First-principles data

According to r2SCAN+rVV10, the neutral point defect V(Co) in Hf2CoNiSi2 [R3m, no. 160] (24-atom supercell, referenced to the pure elements) (remark: doubtful: it includes the strain energy of another functional's geometry) has a formation energy of 0.42 eV. According to r2SCAN meta-GGA, the neutral point defect V(B) in Pt2Pd4B [Fddd, no. 70] (28-atom supercell) has a density of states within about 0.4 eV of the Fermi level of 1.099 states/eV per atom. According to TPSS, a neutral Sb interstitial in Ta2Ir2AlSb [Fdd2] (24-atom cell, from the pure elements) (remark: doubtful: it includes the strain energy of another functional's geometry) has a formation energy of 2.83 eV. According to HSE06 hybrid DFT, the neutral point defect V(Ti) (site 1 of 3) in Ti3SiO8 [Pm, no. 6] (24-atom supercell, referenced to the pure elements) (remark: doubtful: it includes the strain energy of another functional's geometry) has a formation energy of 15.30 eV. At the PET-OMAD-S (machine-learned potential) level, a (11-20)-oriented surface of BaLaAl2Ge2 [P-3m1, no. 164] (4.3 Å thin film) shows a surface energy of 0.85 J/m². According to HSE06 hybrid DFT, MnNi4Si5Ge [Cm, no. 8] has a magnetic moment of 0.40 μB per atom. According to DFT (PBEsol), the (010) surface of Zr2NiSi2 [C2/m] (7.7 Å film) has a work function of 4.15 eV. According to r2SCAN meta-GGA, a (001)-oriented surface of wolframite-type FeMoO4 (7.3 Å thin film) has a surface energy of 0.96 J/m². At the r2SCAN+rVV10 level, a sheet of Sc2S2BrI [Pmm2, no. 25] (1 layer thick) (remark: doubtful) shows an ionization energy of 6.50 eV. According to HSE06 hybrid DFT, a (001)-oriented surface of PtCuAl4 [C2/m, no. 12] (14.1 Å thin film) has a work function of 4.47 eV. According to MS1, the point defect Ge(Si) (site 2 of 4) in Pd3NiSi4 [Pm, no. 6] (1 out of 16) has a density of states within about 0.4 eV of the Fermi level of 0.285 states/eV per atom. According to r2SCAN+D3(BJ), a sheet of alpha-ZrNCl [Pmmn] (2 layers) has an electron affinity of 4.50 eV. According to optB88-vdW, V3Mo5N8 [P2/m] has a density of states within about 0.4 eV of the Fermi level of 0.381 states/eV per atom. According to optB88-vdW, a (100)-oriented surface of Na2PdSe2 [Cmc2_1, no. 36] (7.4 Å thin film) (remark: doubtful: it includes the strain energy of another functional's geometry) has a surface energy of 0.96 J/m². According to MACE-MPA-0 (machine-learned potential), ordered InP0.2As0.8 [I4/mmm, no. 139] (remark: without LO-TO splitting) has a highest zone-center phonon of 217 cm⁻¹. At the BEEF-vdW level, the neutral point defect V(Mn) in Mg3MnN3 [Cmcm, no. 63] (28-atom supercell) shows a net spin moment of the cell of 1 μB and a largest spin moment on one atom of 0.911 μB. According to r2SCAN+rVV10, the point defect Co(Mn) in VCr2Mn [I4/mmm, no. 139] (1 out of 8) (remark: doubtful: the cells may be in different spin or electronic states, so their differences needn't come from the stated change) has a substitution energy of -5.20 eV. At the HISS+SOC level, a (010)-oriented surface of Rb2CdSbH [P2_1/m, no. 11] (9.4 Å thin film) shows a computed band gap of 1.75 eV. At the r2SCAN+rVV10 level, the neutral point defect Sb(Ag) in Pd6AgSb [P4/mmm, no. 123] (32-atom supercell) shows a density of states within about 0.4 eV of the Fermi level of 0.646 states/eV per atom. According to r2SCAN meta-GGA, Mg4CdHg5S2Se8 [Pm, no. 6] has a hole mass (harmonic mean over directions) of 0.199 m_e, a median energy of the optical transitions of 4.571 eV and an energy of mixing from Mg2Cd3SSe4 and Mg2Hg3SSe4 in the R3m structure of 0.882 meV/atom. According to r2SCAN meta-GGA, the neutral point defect V(Bi) (site 2 of 3) in LaBi3Fe4O12 [Pm, no. 6] (40-atom supercell) has a mean outward shift of the defect site's first shell of neighbours of 0.245 Å and a largest shift of a host atom of 0.547 Å. According to HSE06 hybrid DFT, AuLi4 [I4/m, no. 87] has a computed band gap of 0.00 eV. According to TM, the point defect O(Se) in tetradymite-type Bi2Te2Se [R-3m, no. 166] (1 out of 7) (remark: doubtful: it includes the strain energy of another functional's geometry) has a substitution energy of -0.35 eV. At the PET-MAD-S 1.6 (machine-learned potential) level, LaTlSeTe [R3m] shows a shear modulus (Hill average) of 15.81 GPa, a Young's modulus (Hill average) of 39.85 GPa, an elastic constant C11 of 56.93 GPa, an elastic constant C12 of 18.25 GPa, an elastic constant C13 of 17.13 GPa and an elastic constant C33 of 36.13 GPa.